First-principles data

compound  symmetry  system  method  result
Mg2P2O7  P21/c  -  DFT (r2SCAN)  electron effective mass 0.46 electron masses
SnO2  C2/m  -  DFT (r2SCAN)  mean distance from the Sn site to its 6 nearest neighbours 2.073 Å
Hf2TiSe3Te3  P3m1  -  DFT (r2SCAN)  refractive index at 589 nm 2.957; refractive index at 193 nm 1.852; extinction coefficient at 193 nm 1.788
Mg3MoN4  Pmn21  +1.5% biaxial strain in the (010) plane  hybrid DFT (HSE06)  theoretical band gap 4.27 eV